Computed values

1. oxygen vacancy, amorphous InGaZnO4, 3 K/ps cooling, mean for 5 oxygen sites, each surrounded by 2 In, 1 Ga and 1 Zn: HSE (remark: a learned potential made the glass; not checked against measurements) lowest one-hop vacancy diffusion barrier, q = +2 0.54 eV